First-principles data

Crystal & System & Theory & Remark & Result \\
\hline
bond-breaking step CH3OH* → CH3O* + hydrogen adatom on ruthenium (10-15) with a preadsorbed C2H5 density of 5.9 nm⁻² & 1.35 nm² cell & harmonic transition-state theory on r2SCAN+rVV10//rev-vdW-DF2 & the same calculation in rev-vdW-DF2 missed its lab check on clean surfaces' barriers; the layer rearranges into a higher form than its reference, and a lower one may exist; the layer rearranges into a lower form than its reference; the layer has a lower arrangement that the search missed; the search may have missed a lower arrangement of the layer & log10 of the reverse reaction rate per site in s⁻¹ at unit coverages and 300 °C 4.2 \\
conversion of one adsorbed N2H4 to 2 adsorbed NH2 species on the molybdenum (110) surface precovered by N(CH3)2 at an areal density of 4.5 per nm² & 1.12 nm² cell & harmonic transition-state theory on RPBE//rev-vdW-DF2 & the layer rearranges into a higher form than its reference, and a lower one may exist; the barrier may be too high, as the path starts above the reactants' lowest state & log10 of the reverse reaction rate per site in s⁻¹ at unit coverages and 300 °C -17.6 \\
the reaction SiH3Cl* → SiH3* + Cl* on Ni/Si-terminated NiSi(111) precovered with 2.6 PF3 per nm² & 1.16 nm² cell & harmonic transition-state theory on rev-vdW-DF2 & this method missed its lab check on clean surfaces' barriers & log10 of the reverse reaction rate per site in s⁻¹ at unit coverages and 300 °C -4.8 \\
reaction HI* + O* → OH* + I* on Co/Si-terminated CoSi2(110) & - & harmonic transition-state theory on r2SCAN+rVV10//rev-vdW-DF2 & the same calculation in rev-vdW-DF2 missed its lab check on barriers & log10 of the reverse reaction rate per site in s⁻¹ at unit coverages and 300 °C 6.6 \\
the reaction Rh(EtCp)* → Rh(cyclo[C(CHCH3)CHCHCHCH])* + H* on Rh(100) & - & harmonic transition-state theory on RPBE//rev-vdW-DF2 & an adsorbate's ring lies on the surface, and has nearly left its metal & log10 of the reverse reaction rate per site in s⁻¹ at unit coverages and 300 °C 5.5 \\
reaction CO* → C* + O* on Al-terminated RuAl(100) precovered with 11.2 CO per nm² & 1.07 nm² cell & harmonic transition-state theory on rev-vdW-DF2 & this method missed its lab check on clean surfaces' barriers; an adsorbed state may be short-lived; the layer rearranges into a higher form than its reference, and a lower one may exist; the surface itself rearranges & log10 of the reverse reaction rate per site in s⁻¹ at unit coverages and 300 °C 0.2 \\
the reaction SiCl3I* → SiCl2I* + Cl* on Si/Ti-terminated C54-TiSi2(131) (axes a < b < c) & - & harmonic transition-state theory on r2SCAN+rVV10//rev-vdW-DF2 & the same calculation in rev-vdW-DF2 missed its lab check on barriers; it probably has a faster way to split; further bonds break past the saddle & log10 of the reverse reaction rate per site in s⁻¹ at unit coverages and 300 °C -2.5; log10 of the reaction probability per gas-surface collision at 300 °C 0.0 \\
H loss from SiH3Cl* to give SiH2Cl* and H* on the Si-terminated (112) facet of tetragonal-phase MoSi2 already carrying 19.4 Mo adatoms per nm² & 1.24 nm² cell & harmonic transition-state theory on rev-vdW-DF2 & this method missed its lab check on clean surfaces' barriers; an adsorbed state may be short-lived; the path may rise further; only an estimate, as no saddle converged & log10 of the reverse reaction rate per site in s⁻¹ at unit coverages and 300 °C -8.7 \\
reaction C2* → 2 C* on Ru/Si-terminated CsCl-type RuSi(110) precovered with 12.3 Si per nm² & 0.97 nm² cell & harmonic transition-state theory on RPBE//rev-vdW-DF2 & the saddle has no imaginary mode on a rigid slab & log10 of the reverse reaction rate per site in s⁻¹ at unit coverages and 300 °C 1.1 \\